compound, symmetry, system, method, remark, result
alpha′-Ag3In, Pm-3m, "+2.4% uniaxial strain along [110], other dimensions held", r²SCAN, -, calculated band gap 0.00 eV
S1 Sb4 Se1 Te4, -, "2D sheet, uniaxial ε = +2% along the shortest lattice translation", r²SCAN, -, "hole mass (harmonic mean over directions) 0.314 m_e; energy relative to the unstrained cell 1.998 meV/atom; uniaxial stress, positive in tension 0.931 N/m"
Zn2CdO3, Cmc21, -, SevenNet-0+D3(BJ) (machine-learned potential), without LO-TO splitting, highest zone-center phonon 517 cm⁻¹
SnZrO3, Amm2, -, GGA-PBEsol, -, formation energy -2.51 eV per atom
In2 Ir1, Fm-3m, lattice parameters set to IrPb2 values, HSE, -, calculated band gap 0.00 eV
Pb3 Se3 Sn1 Te1, Amm2, -2% (001) biaxial strain, HSE, -, calculated band gap 0.00 eV
Ag1 Au1 Ga2 Te8, P-1, -, HSE, doubtful: it relaxed to a cell whose proportions differ from the given one's by over 8%, calculated smallest direct gap 0.392 eV
Br3 Cs2 I3 Mo1, P-3m1, -, rev-vdW-DF2, -, magnetic moment 0.22 μB per atom
C2H6Hg2O6S2, C2/c, at 4.5 GPa, r2SCAN+D3(BJ), doubtful, hole mass (harmonic mean over directions) 2.032 m_e
Y3ScPt4Ag4, Cm, +2.4% uniaxial strain along [100], GGA-PBEsol, -, calculated band gap 0.00 eV
In5Ga3Te8, Pm, +0.5% biaxial strain in the (001) plane, DFT-LDA, doubtful, energy relative to the unstrained cell 0.372 meV/atom
Cu1 Rh3 Sc4, P4/mmm, -, r²SCAN, -, formation energy -0.88 eV per atom